Simulation summary

1. gas-phase dissociative electron attachment e⁻ + GeMe2F2 → GeMe2F + F⁻: CCSD(T)//ωB97X-D3(BJ) (remark: not checked against measurements) Eth (thermochemical, 0 K) 2.47 eV
2. the gas-phase ion-pair formation e⁻ + MoMe(CO)2 → MoMe(CO)⁻ + CO⁺ + e⁻: PBE0-D3(BJ)//ωB97X-D3(BJ) (remark: not checked against measurements; a ground state's spin is unsure) Eth (thermochemical, 0 K) 14.90 eV
3. ScCl(SH)⁻ formation by electron attachment to gas-phase ScCl2(SH) with loss of a neutral chlorine atom: CCSD(T)//ωB97X-D3(BJ) (remark: not checked against measurements) Eth (thermochemical, 0 K) 3.71 eV
4. the gas-phase dissociative electron attachment e⁻ + ZrCl3(NEtMe) → ZrCl3 + NEtMe⁻: r2SCAN-D4//ωB97X-D3(BJ) (remark: not checked against measurements) Eth (thermochemical, 0 K) 3.20 eV